Calculated properties

When Y3Ni3Ir (space group Cmcm, No. 63) is calculated with r2SCAN, the plasma frequency is 2.54 eV, the rms Fermi velocity is 2.81 ×10⁵ m/s, the resistivity times mean free path is 23.1 ×10⁻¹⁶ Ω m², the lowest plasma frequency is 1.82 eV, the highest plasma frequency is 3.35 eV and the resistivity times mean free path along best axis is 14.5 ×10⁻¹⁶ Ω m².

We ran r2SCAN on potassium hexafluororuthenate(V) (space group R-3m, No. 166) and found that its shear modulus is 9.9 GPa, its Young's modulus is 25.9 GPa, its Poisson ratio is 0.30, its density is 3.54 g/cm³, its hydrostatic bulk modulus is 21.8 GPa and its universal anisotropy index is 0.53.

We ran r2SCAN on TaCoZn (space group Cmcm, No. 63) and found that its magnetic moment is 0.00 μB per atom.

We ran r²SCAN shifted to the HSE06 gap on NaMnAs (space group P4/nmm, No. 129) and found that its refractive index at 589 nm (across c) is 3.70 and its refractive index at 589 nm (along c) is 3.35.

We ran r2SCAN on ThRhH6 (space group R-3m, No. 166) and found that its volume is 8.7 Å³ per atom.

When LaSc3Al8 (space group P3m1) is calculated with r2SCAN, the states at the Fermi level per eV per atom of its element (La 5d) is 0.77, the states at the Fermi level per eV per atom of its element (La 4f) is 0.076, the states at the Fermi level per eV per atom of its element (Sc 3d) is 1.04 and the states at the Fermi level per eV per atom of its element (Al 3p) is 0.25.

When Ca3GdSb3 (space group Cc, No. 9) is calculated with r²SCAN+rVV10, the magnetic moment is 0.00 μB per atom.

When C15H12S4 (space group P21212) is calculated with r²SCAN+rVV10, the volume is 11.0 Å³ per atom.